{"formula": "MoO3-II", "sg": "P21/m", "xc": "r2SCAN", "theoretical band gap [eV]": 2.33, "expt.": "MoO3 (α, orthorhombic): band gap = 3.0 eV (bulk, approximate value)"}
{"formula": "HfZr2N3", "sg": "P-3m1", "case": "(10-10) surface, 11.2 Å film", "xc": "PET-OMAD-S (machine-learned potential)", "surface energy [J/m²]": 2.77}
{"formula": "Hf1 N8 Si3 Zr2", "sg": "Pm, monoclinic", "xc": "r2SCAN+D3(BJ)", "electron effective mass [electron masses]": 1.08}
{"formula": "zinc-blende CdS", "sg": "F-43m", "case": "(110) surface, 12.4 Å film", "xc": "HSEsol", "theoretical smallest direct gap [eV]": 2.359, "expt.": "bulk CdS (sphalerite, F-43m): band gap = 2.42 eV (298 K)"}
{"formula": "Al2 Lu1 O6 Sc1", "sg": "P-3m1, trigonal", "case": "N incorporated on the O sublattice (site 1 of 3), substituted fraction x = 1/18", "xc": "PBE", "net spin moment of the cell [μB]": 1, "largest spin moment on one atom [μB]": 0.420}
{"formula": "Ge1 Sc2 Se2 Te2", "sg": "Pmm2, orthorhombic", "xc": "PBE", "remark": "doubtful: the gap is so narrow that the bands may be crossed or inverted", "theoretical band gap [eV]": 0.10}
{"formula": "Ag1 Ta1", "sg": "P4/nmm, tetragonal", "case": "(001) face, 12.1 Å thick film", "xc": "WC", "work function [eV]": 4.66}
{"formula": "GaAlNP", "sg": "P3m1", "case": "neutral Al vacancy (next to 3 N), 36-atom cell", "xc": "LDA", "theoretical gap between filled and empty levels [eV]": 0.000}
{"formula": "Cs1 F1 La1 N1", "sg": "R3m, rhombohedral", "xc": "RPBE", "shear modulus (Hill average) [GPa]": 21.15, "Young's modulus (Hill average) [GPa]": 54.89, "elastic constant C11 [GPa]": 96.19, "elastic constant C12 [GPa]": 39.60, "elastic constant C13 [GPa]": 18.56}
{"formula": "WS2", "case": "sheet", "xc": "PBEsol", "lattice constant a [Å]": 3.146, "mean distance to the nearest neighbour [Å]": 2.399, "height between the outermost atoms [Å]": 3.135, "mean distance from W to its 6 nearest neighbours [Å]": 2.399}
{"formula": "indium fluoride", "sg": "R-3c, rhombohedral", "xc": "HSE06@PBE", "theoretical smallest direct gap [eV]": 6.296, "expt.": "band gap = 8.2 eV"}
{"formula": "Cd2 S2 Se1 Zn1", "sg": "Imm2, orthorhombic", "case": "(010) face, 6.1 Å thick film", "xc": "PET-OMAD-S (machine-learned potential)", "surface energy [J/m²]": 0.46}
{"formula": "zinc-blende ZnTe", "xc": "PBEsol", "remark": "doubtful: it includes the strain energy of another functional's geometry", "formation energy [eV per atom]": -0.39, "expt.": "formation enthalpy = -28.1 kcal/mol (298 K)"}
{"formula": "β-Sn3N4", "sg": "P63/m", "case": "(0001) surface, 6.9 Å film", "xc": "PBE", "electron affinity [eV]": 5.53}
{"formula": "rock-salt lead telluride", "case": "(001) face, 9.7 Å thick film", "xc": "TPSS", "electron affinity [eV]": 3.57, "expt.": "PbTe (Fm-3m): electron affinity = 4.6 eV"}
{"formula": "Al2 Cu1 Ir1 Sc4", "sg": "R-3m, rhombohedral", "case": "(0001) biaxial strain ε = +0.5% (a {111} plane of the underlying cubic structure)", "xc": "PBE", "density of states within about 0.4 eV of the Fermi level [states/eV per atom]": 0.595}